DFT results

Calculations on a surface Ti atom (bonded to 5 O, and to Cl of the adsorbate; 0.8 Å below the adsorbate-free surface's top heavy atom; one of 2 alike) beside reacted SiHCl3 (split into Cl2HSi (on O and Ti) and Cl (on Ti)) on bare anatase-phase TiO2 (101) substrate (adsorbate coverage of 0.86 per nm²) with PBEsol ΔSCF on r2SCAN+rVV10 geometries (remark: its lab check passed, but had no case like this; its calibration, in a metal, may not carry over; other products may be lower; less sure for a transition metal in a compound) yield an EB(Ti 2p3/2) (adsorbate-free surface E_vac = 0, calibrated to one experimental line) of 462.83 eV.